Computed values

Crystal & Symmetry & Case & Functional & Remark & Surface energy [J/m2] \\
\hline
Al₄Cu(001) & C2/m & 11.9 Å film & PBE+D3 & doubtful: it includes the strain energy of another functional's geometry & 1.32 \\
rutile hafnium oxide(110) & - & 10.4 Å film & r2SCAN meta-GGA & - & 1.37 \\
ZrSiS & P4/nmm & (100) surface, 8.8 Å film & PET-OMAD-S (machine-learned potential) & - & 1.76 \\
Ru₃Mo(0001) & P6₃/mmc & 8.6 Å film & GGA-PBEsol & - & 2.76 \\
AlMgB₄(100) & Immm & 9.1 Å film & GGA-PBEsol & - & 2.74 \\
fluorite-type CuAl₂(110) & - & 10.1 Å film & PBE+D4 & doubtful: it includes the strain energy of another functional's geometry & 1.65 \\
Al₂NiCo(100) & P2₁ & 9.1 Å film & GGA-PBE & doubtful: it includes the strain energy of another functional's geometry & 1.80 \\
cubic boron phosphide(110) & - & 6.4 Å film & PET-MAD-S 1.6 (machine-learned potential) & - & 2.11 \\
ordered CdS₀.₇₅Se₀.₂₅(010) & Cm & 8.5 Å film & PET-MAD-S 1.6+D3(BJ) (machine-learned potential) & - & 0.50 \\
Cd4SeTe3 & R3m & (11-20) surface, 6.9 Å film & PET-MAD-S 1.6 (machine-learned potential) & - & 0.31 \\
CoNiB2 & Amm2 & (010) surface, 8.6 Å film & r2SCAN meta-GGA & doubtful: it includes the strain energy of another functional's geometry & 2.95 \\
La2Al2I & P63/mmc & (11-20) surface, 4.4 Å film & GGA-PBEsol & - & 0.96 \\